AlInN2 (space group P4/mmm) was studied in vdW-DF3-opt2, where its calculated band gap equals 1.11 eV. In the lab, Al0.5In0.5N (alloy, wurtzite, P63mc) shows an optical gap of 2.56 eV (film, sputtered on sapphire, degenerate n-type 10^20-10^21 cm-3, Burstein-Moss shifted).
Within r2SCAN, In substituting for Sn in Ni10Sn3 (space group P63/m) (1 in 6) is found to have a density of states within about 0.4 eV of the Fermi level of 1.145 states/eV per atom.
Within r2SCAN+D4+SOC, a neutral Al-on-As antisite (next to 1 Al and 3 Ga) in Ga5Al2As3Sb4 (space group Imm2) (28-atom cell, from the pure elements) (remark: doubtful: it includes the strain energy of another functional's geometry) is found to have a formation energy of 2.59 eV.
A neutral interstitial lithium atom in Al$_3$P$_2$As (space group Pm, no. 6) (48 atoms per supercell, pure elements as reference) was studied in SG4 (remark: doubtful: the k-mesh, or the interpolation on it, may be too coarse), where its formation energy equals -0.08 eV.
Within HSE06, a germanium substitutional on nickel in δ-Ni$_2$Al$_3$ (substitution level 1/12) is found to have a density of states within about 0.4 eV of the Fermi level of 0.170 states/eV per atom.
Within PBEsol, a silicon substitutional on gallium in ordered Sc$_{0.5}$Ga$_{0.5}$N (space group P3m1, no. 156) (substitution level 1/9) is found to have a substitution energy of -0.21 eV.
An aluminum substitutional on gallium (site 4 of 5) in Ga$_5$InPAs$_5$ (space group Pm, no. 6) (substitution level 1/10) was studied in PBEsol, where its substitution energy equals -0.24 eV.
A chlorine substitutional on sulfur in ordered Hg$_{0.25}$Zn$_{0.75}$S (space group P$\bar{4}$3m, no. 215) (12.5% Cl-doped) was studied in HSE06, where its calculated widest gap near the Fermi level equals 2.004 eV and its calculated gap between filled and empty levels equals 0.000 eV.